r2SCAN ΔSCF on r2SCAN+rVV10 geometries run on bare Ir(111) slab, surface Ir atom (bonded to 9 Ir, and to F of the adsorbate; level with the adsorbate-free surface's top heavy atom; one of 3 alike) beside reacted ClF3 (split into Cl (on Ir) and 3 × F (on Ir)), surface coverage 0.98 nm⁻² (remark: its lab check passed, but had no case like this; other products may be lower) finished: Ir 4f7/2 BE (vs. E_F, one-point calibration to experiment) = 60.93 eV, Ir 4f7/2 CLS relative to the substrate component = 0.13 eV, Ir 4f7/2 initial-state shift vs. the substrate line = 0.11 eV, Ir 4f7/2 core-level shift from the substrate line (final-state part only) = 0.02 eV